We ran r2SCAN on monoclinic Ca2ZrSnPN3 [No. 6] and found that its calculated band gap is 0.00 eV.